{"compound": "threefold-coordinated Si atom with one dangling bond and three Si neighbours, near the interface between HfO2 and Si(001)", "system": "0.6 Å into the Si from interface 1, the upper (001) face of Si against HfO2, total charge 0, reaction: Si-H + HF → Si-F + H2", "method": "HSE06 + transition-state theory with a kT/h prefactor", "remark": "one path at one site in one model; an end point may not be fully relaxed; more than one step, with one saddle converged; the path dips below its end; not checked against measurements", "log10 of the zero-point-corrected reverse rate per second (at 125 °C)": -8.7, "log10 of the zero-point-corrected reverse rate per second (at 400 °C)": 0.3}
{"compound": "SiO2/Si0.75Ge0.25(110) interface with the Si0.75Ge0.25 strained to Si", "system": "Si dangling bond (backed by three Si, a centre of the Pb family) near the interface, 0.9 Å into the Si0.75Ge0.25 from interface 1, total charge 0, reaction: Si• + H2S → Si-SH + H", "method": "HISS + transition-state theory with a kT/h prefactor", "remark": "one path at one site in one model; the bonds that change differ from those named; the released atom ends up bonded, not free; the products have a lower arrangement; not checked against measurements", "log10 of the zero-point-corrected reverse rate per second (at 125 °C)": 5.7, "log10 of the zero-point-corrected reverse rate per second (at 400 °C)": 8.9}
{"compound": "a Si dangling bond (backed by three C) near the interface of SiO2 on 4H-SiC(11-20)", "system": "0.8 Å into the 4H-SiC from interface 1, total charge 0, reaction: Si-H + H′2 → Si-H′ + HH′", "method": "HSE06 + transition-state theory with a kT/h prefactor", "remark": "one path at one site in one model; an end point may not be fully relaxed; the products have a lower arrangement; this method missed its lab check", "log10 of the zero-point-corrected reverse rate per second (at 125 °C)": -18.7, "log10 of the zero-point-corrected reverse rate per second (at 400 °C)": -5.6}
{"compound": "Si dangling bond with mixed back-bonding (two O, one Si) near SiO2-covered Si(110)", "system": "1.4 Å into the amorphous SiO2 from interface 1, total charge 0, reaction: Si-H + NH3 → Si-NH2 + H2", "method": "HSE06 + transition-state theory with a kT/h prefactor", "remark": "one path at one site in one model; an end point may not be fully relaxed; more than one step, with one saddle converged; not checked against measurements", "log10 of the zero-point-corrected reverse rate per second (at 125 °C)": -13.4, "log10 of the zero-point-corrected reverse rate per second (at 400 °C)": -2.4}